DFT results

| Compound | Space group | Case | Theory | Remark | Surface energy [J/m2] |
|---|---|---|---|---|---|
| MoPt(101) | P4/mmm | 9.0 Å film | HSE06 | doubtful: it includes the strain energy of another functional's geometry | 2.36 |
| Pt4NiAg | P4/mmm | (110) surface, 7.8 Å film | HSE03 | doubtful: it includes the strain energy of another functional's geometry | 1.73 |
| NaRhS2(11-20) | P-3m1 | 3.6 Å film | r2SCAN | - | 0.86 |
| K2NaScF6(100) | I4/m | 8.9 Å film | r2SCAN | - | 0.69 |
| InGaTe3 | C2 | (100) surface, 6.4 Å film | WC | doubtful: it includes the strain energy of another functional's geometry | 0.22 |
| NiCuAl(010) | Cmcm | 11.7 Å film | SevenNet-l3i5 (machine-learned potential) | - | 1.79 |
| Sr2Pd2Bi3(100) | C2/m | 15.9 Å film | r2SCAN+SOC | doubtful: it includes the strain energy of another functional's geometry | 0.39 |
| Ag3GaAl2(010) | Pmmn | 13.1 Å film | PET-OMAD-S (machine-learned potential) | - | 1.10 |
| Zr2AgAl(100) | I4/mmm | 8.6 Å film | r2SCAN | - | 1.63 |
| YB2C(100) | Pbam | 10.0 Å film | PET-OMAD-S (machine-learned potential) | - | 2.51 |
| CoCrAs2(100) | Pmn21 | 5.2 Å film | rMS-RPBEl | doubtful: it includes the strain energy of another functional's geometry | 1.26 |
| AgInSn(110) | F-43m | 11.7 Å film | GAM | doubtful: it includes the strain energy of another functional's geometry | 0.29 |
| LiTlHgTe2(110) | C2/m | 8.6 Å film | PBEsol | - | 0.29 |
| LaPdGaAl2(100) | Imm2 | 8.6 Å film | BEEF-vdW | doubtful: it includes the strain energy of another functional's geometry | 1.18 |
| InB2P2As(11-20) | P3m1 | 7.0 Å film | PET-OMAD-S (machine-learned potential) | - | 0.61 |
| CaAg3Ga3(010) | P21/m | 8.7 Å film | SevenNet-l3i5 (machine-learned potential) | doubtful: the cells may differ in a second way, such as a distortion that only some of them made, so their differences needn't come from the stated change | 0.60 |
| MgLa2SiO6(100) | I4/m | 8.0 Å film | PBEsol+D3(BJ) | doubtful: it includes the strain energy of another functional's geometry | 1.94 |
| K2HgTe2(010) | C2/m | 10.6 Å film | r2SCAN+D3(BJ)-ATM | - | 0.19 |
| ordered W0.6Mo0.4(0001) | R-3m | 9.1 Å film | PBEsol | - | 3.81 |
| SrPO3F | P21/c | (001) surface, 6.9 Å film | PBEsol | - | 0.28 |
| Ba2TlPCl2(11-20) | P-6m2 | 6.7 Å film | PET-OMAD-S (machine-learned potential) | - | 0.37 |
| Nb2Si | I4/mcm | (101) surface, 9.8 Å film | r2SCAN+SOC | doubtful: it includes the strain energy of another functional's geometry | 2.50 |
| CaYIr(110) | F-43m | 11.9 Å film | PBEsol | - | 0.99 |
| RuPtNi2(100) | I-4m2 | 3.6 Å film | r2SCAN | doubtful: the cells may be in different spin or electronic states, so their differences needn't come from the stated change | 2.35 |
| PtSn2(010) | P21/c | 9.9 Å film | PET-OMat-S (machine-learned potential) | - | 0.66 |
| ZrTa5Mo6(001) | Immm | 6.8 Å film | HSE03 | doubtful: it includes the strain energy of another functional's geometry | 3.01 |
| ScAuAg(100) | P4/nmm | 5.3 Å film | r2SCAN | - | 1.64 |
| Ni3CuAl2 | P4/mmm | (101) surface, 8.2 Å film | HISS | doubtful: it includes the strain energy of another functional's geometry | 2.28 |
| Ti4InGeN2(11-20) | P-6m2 | 4.5 Å film | PBEsol | - | 2.06 |
| D019 Ti3Sn | P63/mmc | (10-11) surface, 6.9 Å film | HISS | doubtful: it includes the strain energy of another functional's geometry | 2.05 |
| Y2PdGe(110) | Amm2 | 11.5 Å film | HSE06 | doubtful: it includes the strain energy of another functional's geometry | 1.08 |
| CoPd4Ni3(11-20) | P3m1 | 6.6 Å film | HISS | doubtful: it includes the strain energy of another functional's geometry | 1.20 |